Formula & Space group & Case & Method & Remark & Result \\
\hline
bulk 2H-MoS2 & P63/mmc, hexagonal & vacancy-mediated Se diffusion on the S sublattice, q=0 & DFT-r2SCAN & At the highest saddle the closed shell isn't the lowest electronic state; If the spin changes on the way, to 2 unpaired electrons, the barrier in r2SCAN could be as low as 2.49 eV; If the spin changes on the way, to 2 unpaired electrons, the barrier in HSE06 could be as low as 2.41 eV & migration barrier (within the (0 0 1) plane) 2.70 eV; top of the highest hop in which the guest moves 2.38 eV; upper bound on the migration barrier (in all three dimensions) 4.92 eV \\
beta-HfMo2O8 & C2/c, monoclinic & Pm_Hf center & r2SCAN with HSE06 band edges & - & emission width at 300 K (electron capture at charge 0) 0.70 eV \\
YF3 & P63/m, hexagonal & O_F center & DD-RSH-CAM & further charges may be stable & transition level above valence band (+3/+2) 1.73 eV; transition level below conduction band (+3/+2) 12.56 eV; transition level above valence band (+2/+1) 4.00 eV; transition level below conduction band (+2/+1) 10.29 eV; transition level above valence band (+1/0) 4.17 eV; transition level below conduction band (+1/0) 10.12 eV \\
Bi2Te2.667Se0.333 & R-3m, rhombohedral & substitutionally disordered alloy & r2SCAN+rVV10 & - & mean nearest neighbour distances (Bi–Te) 3.15 Å; mean nearest neighbour distances (Bi–Se) 3.03 Å \\
Sc0.9In0.1TaO4 & P2/c, monoclinic & substitutionally disordered alloy & DFT-HSE06 & - & computed band gap with spin-orbit coupling 5.77 eV; computed gap bowing 0.52 eV \\
ordered Ba0.5Ca0.5CO3 & P321, trigonal & N_O center, at (0.19, 0.51, 0.64), Wyckoff 6g, synthesis conditions most conducive to this defect & r2SCAN with HSE06 band edges & further charges may be stable & formation energy with Fermi level in mid gap 2.31 eV \\
bixbyite Y2O3 & - & migration of the F interstitial, q=-1 & RPA+ on HSE06's orbitals & this method missed its lab check & migration barrier (in all three dimensions) 1.97 eV \\
HfO2 & Pca21, orthorhombic & P_i center & r2SCAN with HSE06 band edges & - & transition level above valence band (+5/+3) 2.31 eV; transition level below conduction band (+5/+3) 3.77 eV; transition level above valence band (+3/+1) 3.44 eV; transition level below conduction band (+3/+1) 2.65 eV; transition level above valence band (+1/-1) 3.72 eV; transition level below conduction band (+1/-1) 2.36 eV \\
low-temperature La2WO6 & - & La_i center & r2SCAN with HSE06 band edges & - & transition level above valence band (+3/+2) 3.49 eV; transition level below conduction band (+3/+2) 1.25 eV; transition level above valence band (+2/+1) 3.98 eV; transition level below conduction band (+2/+1) 0.77 eV; transition level above valence band (+1/0) 4.07 eV; transition level below conduction band (+1/0) 0.67 eV \\
ordered CdSiAs0.5P1.5 & C2, monoclinic & (100) slab, terminated by half a layer of AsP, with CdSi beneath, from the bulk band edges & DFT-HSE06 & - & electron affinity 4.0 eV \\
Y2Mo3O12 & Pba2, orthorhombic & Y_i center, Δμ at the growth limit of lowest defect ΔH_f & r2SCAN with HSE06 band edges & further charges may be stable & formation energy with Fermi level in mid gap 0.07 eV \\
AgInTeS & Cc & In vacancy & DFT-HSE06 & further charges may be stable & transition level above valence band (+1/-1) 0.49 eV; transition level below conduction band (+1/-1) 0.66 eV; transition level above valence band (-1/-2) 0.95 eV; transition level below conduction band (-1/-2) 0.20 eV \\
V2Te2O9 & P21/c, monoclinic & Te_i center & r2SCAN with HSE06 band edges & - & transition level above valence band (+4/+3) 1.88 eV; transition level below conduction band (+4/+3) 1.36 eV \\
γ-Au5Zn8 & - & (110) slab, AuZn-terminated, with Au2Zn2 beneath & DFT-r2SCAN & - & surface energy 1.0 J/m2 \\
marcasite FeTe2 & - & F_Te center & r2SCAN with HSE06 band edges & further charges may be stable & transition level above valence band (0/-2) 0.58 eV; transition level below conduction band (0/-2) 0.51 eV \\
anti-K2NiF4-type Ba4As2O & - & (101) slab, terminated by half a layer of BaO, with Ba beneath & r2SCAN+rVV10 & - & computed gap at face 0.93 eV \\
CaCuN & P42/mmc, tetragonal & Cu_Ca center & r2SCAN with HSE06 band edges & - & transition level above valence band (0/-1) 0.08 eV; transition level below conduction band (0/-1) 1.31 eV \\
PbTi3O7 & P21/m, monoclinic & Pb_Ti center, 2e Wyckoff site, (x, y, z) = (0.55, 0.25, 0.9) & DFT-HSE06 & - & transition level above valence band (0/-2) 2.35 eV; transition level below conduction band (0/-2) 0.96 eV \\
Ba2ZnGe2O7 & P-421m & Al on Zn's site & r2SCAN with HSE06 band edges & - & unpaired electrons (charge +1) 0.00; unpaired electrons (charge 0) 1; unpaired electrons (charge -1) 0.00 \\
Cu2HgSnSeS3 & Cm & N on Se's site, in the growth that favours it most & r2SCAN with HSE06 band edges & - & formation energy with Fermi level in mid gap 3.24 eV \\
Y2O2Te & I4/mmm, tetragonal & N_Te center & r2SCAN with HSE06 band edges & - & transition level above valence band (+1/0) 1.34 eV; transition level below conduction band (+1/0) 0.31 eV \\
C & Fd-3m & vacancy of C next to a vacancy of C & DFT-HSE06 & shallow levels aren't counted & highest stable charge 2 e; lowest stable charge -2 e \\
Ba2NdCu3O6 & P4/mmm, tetragonal & neutral V_Cu center, Wyck. 2h, x/a = 0.5, y/b = 0.5, z/c = 0.14, Cu-rich chemical potentials & DFT-r2SCAN & - & unrelaxed formation energy 2.74 eV; change of net moment without 4f moments 0.6 μB \\
kagome Fe3Sn2 & R-3m, rhombohedral & isolated Mg solute atom & DFT-r2SCAN & it replaces Sn & heat of solution at saturation 0.53 eV; change of volume -3.2 Å³ per solute atom; solute moment -0.1 μB \\